1. alpha-quartz SiO2 [P3221], Ga on Si's site, in the growth that favours it most, with chemical potentials relative to the elements of -3.57 eV for Ga and -6.86 eV for Si: r²SCAN with HSE06 band edges + a polaron self-interaction correction (remark: not converged with the cell's size; not checked against measurements) formation energy (charge 0, Fermi level at VBM) 2.00 eV
2. gas-phase dissociative ionization e⁻ + nPrSH → nPr⁺ (rearranged) + SH + 2 e⁻, parent molecule: 1-propanethiol: ωB97M-V//ωB97X-D3(BJ) (remark: not checked against measurements) thermochemical onset at 0 K 10.24 eV
3. clean p(2×2)-reconstructed Si(100) surface with asymmetric dimers, band of the Mo-O stretch of O bonded to Mo (one mode per cell) at the reacting site after the step MoO2Cl2 → MoO2Cl* + Cl*, 1.2 nm² supercell: r²SCAN+rVV10 (remark: the product may have lower forms) average length of the stretching bonds 1.665 Å, Cartesian force constant of the bonded pair projected onto the bond axis 51.5 eV/Å²
4. bare (1̄11) surface of monoclinic ZrO₂, Si atom (in H6NSi2; bonded to 3 H and N; one of 2 alike) of reacted trisilylamine (split into SiH3 (on O) and H6NSi2 (on Zr)), adsorbate coverage of 0.75 per nm²: PBEsol ΔSCF on r²SCAN+rVV10 geometries (remark: not checked against measurements; other products may be lower) Si 2p3/2 binding energy shift relative to Si bonded to 3 H and N in gas-phase SiH₃(NSi₂H₆) -1.37 eV
5. Zn/Hf co-substituted wurtzite GaN with cation-site fractions of 16.7% Zn and 16.7% Hf, zero stress, single Ga₃₂Zn₈Hf₈N₄₈ SQS, homogeneous polarization switching via the nonpolar h-BN-like phase: r²SCAN+rVV10 (remark: not checked against measurements) ferroelectric switching energy barrier 281.8 meV per formula unit, E_reversed − E_initial (dopants fixed in place) -3.9 meV per formula unit, spontaneous polarization P_s (half the switched charge along c) 123.2 μC/cm²
6. α-Al₂O₃ [R3̄c], complex of a C-for-O substitution and an O-site vacancy, global-minimum configuration found for each charge state: HSE (remark: its two charges lie on unlike sites or axes; not checked against measurements) ε(+1/0) − E_v 4.00 eV, pressure coefficient of ε(+1/0) − E_V 2 meV/GPa, pressure coefficient of the energy separation from the (+1/0) level up to the CBM 49 meV/GPa
7. bare Ru(0001) versus amorphous SiO2 with 4.1 OH per nm², initial uptake of bis(cyclopentadienyl)ruthenium after the inhibitor aniline (100 Pa; a full layer wherever it stays), precursor at 10 Pa: transition-state theory on rev-vdW-DF2//r²SCAN+rVV10 (no better than guessing on published processes) (remark: this method missed its lab check on sticking probabilities; first steps on ideal surfaces, not a film's selectivity; one patch of a glass that a learned potential made; the slab has a lower form; this approach missed its lab check on selectivity; uptake on Ru(0001) may be too high) orders of magnitude by which uptake on Ru(0001) is faster than on SiO₂ at 150 °C 17.9, orders of magnitude by which uptake on Ru(0001) is faster than on SiO₂ at 250 °C 13.7, orders of magnitude by which uptake on Ru(0001) is faster than on SiO₂ at 350 °C 10.8
8. Ru(0001) (clean surface), ordered monolayer of the alcohol C18H38O (R-OH → RO* + ½ H2, R = octadecyl), surface density 5.29 molecules per nm², 1 in each cell: rev-vdW-DF2 N_gauche in the tails 0 per cell, mean molecule–substrate bond count 3 per molecule, average distance from the adsorbate's O to the surface Ru atoms it is bonded to 2.19 Å
9. gaseous tris(N,N'-diisopropylformamidinato)indium (In(iPr-fmd)3), C atom (bonded to H and 2 N; one of 3 alike), gas phase, single molecule: HSE06 ΔSCF on r²SCAN+rVV10 geometries (remark: its lab check passed, but lacked some of these elements) C 1s ionization potential (IP, relative to vacuum, aligned to one experimental line) 291.46 eV, C 1s core-level shift with respect to C bound to 4 H atoms in gaseous CH₄ 0.62 eV
10. Heusler AgAuZn₂, r²SCAN geometry: r²SCAN with spin–orbit coupling + Boltzmann transport with a constant mean free path (remark: the same calculation in r2SCAN missed its lab check) apparent carrier density 1/(e·abs(⟨R_H⟩)) at 295 K 12.0 ×10²² cm⁻³, μ_H/λ at 295 K (mean free path λ in nm) 0.599 cm²/(V s)
11. dissociative electron ionisation of an isolated Zr(NCO)₄ molecule into Zr(NCO)₃⁺, neutral NCO and 2 outgoing electrons: r²SCAN-D4//ωB97X-D3(BJ) (remark: not checked against measurements) thermochemical onset at 0 K 12.25 eV
12. gaseous PtH(OH)Cl2(CO): ωB97X-D3(BJ) net dipole moment 3.24 D
13. unimolecular decomposition of PtCl(CO)₂(g) to Pt(CO)₂(g) and Cl(g): B2GP-PLYP-D3(BJ)//ωB97X-D3(BJ) (remark: not checked against measurements) bond dissociation energy at 0 K 1.92 eV
14. perovskite-phase SrTiO₃, (110)-oriented film under +3% biaxial strain, space group Cc: LDA (remark: not checked against measurements) strain-induced energy change ΔE from the zero-stress state 100.5 meV per formula unit, mean in-plane stress (positive for tension) 8.7 GPa
15. amorphous In-Zn mixed oxide with a molar In-to-Zn ratio of 1:3, O atom (bonded to 2 In and 2 Zn; 2.81 Å from the defect) at interstitial H (charge -1; as a hydroxyl; nearest metals Zn at 2.3 Å, Zn at 2.4 Å, In at 2.7 Å, Zn at 2.7 Å and Zn at 2.8 Å): r²SCAN (remark: not checked against measurements; a learned potential made the glass; it may ionize in a larger cell; metals trap two of the electrons, and in HSE06 such forms are almost never as stable as charge +1; without the cell's charged background, about 0.2 eV higher per unit of positive charge; with the core hole its sign may differ) initial-state O 1s core-level binding energy shift relative to the O average in the defect-free film 0.12 eV, initial-state oxygen 1s core-electron binding energy minus that of the same atom without the defect -0.03 eV
16. reduced-density amorphous InGaZnO₄ (ρ = 5.24 g cm⁻³), O atom (bonded to 1 In, 1 Ga and 1 Zn; 2.92 Å from the defect) at an O vacancy holding one H (charge -1; as H on metal; the missing O was bonded to 1 In, 1 Ga and 1 Zn; nearest metals Ga at 1.7 Å, Zn at 1.9 Å, Zn at 2.9 Å, In at 3.2 Å and In at 3.6 Å): HSE06 on r²SCAN geometries (remark: such values missed their lab check; a learned potential made the glass; it may ionize in a larger cell; metals trap two of the electrons, and in HSE06 such forms are almost never as stable as charge +1) ¹⁷O quadrupole coupling constant (C_Q) 4.71 MHz